compound, case, theory, remark, segregation energy from the fifth atomic layer to the top atomic layer (negative if favourable) [eV], segregation energy from the fifth atomic layer to the second atomic layer (negative if favourable) [eV], segregation energy from the fifth atomic layer to the third atomic layer (negative if favourable) [eV], segregation energy from the fifth atomic layer to the fourth atomic layer (negative if favourable) [eV]
clean (11-20) surface of GaN, "neutral P atom on N's site, lateral cell area of 1.14 nm²", rev-vdW-DF2//r²SCAN+rVV10, r2SCAN+rVV10 missed its lab check, -2.53, -0.39, -0.23, -0.06